| Crystal | Space group | Functional | Remark | Result | measured |
|---|---|---|---|---|---|
| K2Li4SbAs | Pmm2 | r2SCAN | - | V/N 25.4 Å^3/atom | - |
| MgIr3B2 | P6/mmm | r2SCAN | - | net spin moment 0.00 μB/atom | - |
| monoclinic C2AS (Ca2Al2SiO7) | P21, monoclinic | G0W0 from r²SCAN | - | calculated minimum direct gap minus fundamental gap from G0W0, excluding exciton binding 0.38 eV | - |
| BaGaSn | I41md | r2SCAN | - | net spin moment 0.00 μB/atom | - |
| rhombohedral LiYTe2 (lithium yttrium telluride) | R-3m, rhombohedral | HSE06 | - | net spin moment 0.00 μB/atom | - |
| rhombohedral MgMn(CO3)2 | R32, rhombohedral | r²SCAN+U | - | net spin moment 0.00 μB/atom | - |
| cubic dicalcium stannide | - | PBE | - | density 3.05 g cm⁻³; cohesive energy 2.95 eV per atom | Ca2Sn (Pnma): density 3.47 g/cm³ (single crystal, 273 K) |
| monoclinic Mn3OF5 | C2/m, monoclinic | r²SCAN+U | - | calculated bandgap energy 1.24 eV | - |
| MgFeS2 | P4/mmm | r2SCAN | - | V/N 16.7 Å^3/atom | - |
| orthorhombic BaCu4CdO4 (barium copper cadmium oxide) | C2221, orthorhombic | HSE06 | - | calculated smallest direct band-gap energy Eg,dir 1.75 eV | - |
| TaPt | P4/mmm | PBE | - | modulus of rigidity (G) 117 GPa; Young's modulus 303 GPa | - |
| orthorhombic YbHfO3 (ytterbium hafnium oxide) | Pnma, orthorhombic | r2SCAN | - | density 10.45 g cm⁻³; cohesive energy 7.00 eV per atom | - |
| monoclinic Na3LiPt2S6 (sodium lithium platinum sulfide) | C2/m, monoclinic | PBE | - | formation energy from the elements -0.77 eV per atom | - |
| monoclinic Ba2GdWO6 (barium gadolinium tungsten oxide) | C2/m, monoclinic | r²SCAN+U | - | net spin moment 0.00 μB/atom | - |
| U3Si5B7 | Pm | r2SCAN | the magnetic order is undecided | net spin moment 0.00 μB/atom | - |
| monoclinic Sr3Bi2Fe2O9 (strontium bismuth iron oxide) | C2/m, monoclinic | r²SCAN+U | - | formation energy from the elements -2.15 eV per atom | - |
| orthorhombic barium hexafluorohafnate (BaHfF6) | Cmme, orthorhombic | HSE06 | - | net spin moment 0.00 μB/atom | - |
| tetragonal La4Th2Sn2C (lanthanum thorium tin carbide) | I4/mmm, tetragonal | r²SCAN+rVV10 | - | formation energy from the elements -0.47 eV per atom | - |
| monoclinic Na4Bi2HgO8 (sodium bismuth mercury oxide) | P2/m, monoclinic | r2SCAN | - | V/N 14.8 Å^3/atom | - |
| orthorhombic Ga2CrReO8 (gallium chromium rhenium oxide) | Cmmm, orthorhombic | r2SCAN | the magnetic order is undecided | largest local moment 2.31 μ_B; magnetization 0.00 T; energy change from FM to the most stable non-FM ordering -2.1 meV per magnetic atom | - |
| rhombohedral FeMoCl6 (iron molybdenum chloride) | R3, rhombohedral | r²SCAN+U+rVV10 | - | largest local moment 4.01 μ_B; magnetization 0.13 T; energy change from FM to the most stable non-FM ordering -116 meV per magnetic atom | - |
| orthorhombic K2PdO2 (potassium palladium oxide) | Immm, orthorhombic | PBE | - | formation energy from the elements -1.02 eV per atom | - |
| monoclinic Bi2AlCrO6 (bismuth aluminum chromium oxide) | P21/c, monoclinic | r²SCAN+U | - | V/N 11.3 Å^3/atom | - |
| ZnTe | F-43m | r2SCAN | - | density 5.60 g cm⁻³; signed distance to the hull of all other phases (positive above) -402 meV/atom; cohesive energy 2.44 eV per atom | density 5.636 g/cm³ (300 K), cohesive energy 109 kcal/mol (ZnS type, atomization enthalpy at 298 K, thermochemical cycle) |